Simulation summary

| Formula | Space group | Method | C44 [GPa] | ν_VRH | Polycrystalline P-wave velocity [km/s] | vt (polycrystal) [km/s] | Debye characteristic temperature from elastic data [K] |
|---|---|---|---|---|---|---|---|
| Sr2CoPt3Si4 | P-4m2 | PET-OMat-S (machine-learned potential) | 59.21 | 0.326 | 4.400 | 2.234 | 283.9 |
| niobium trialuminide | Pm-3m | GGA-PBEsol | 99.26 | 0.274 | 6.931 | 3.868 | 513.1 |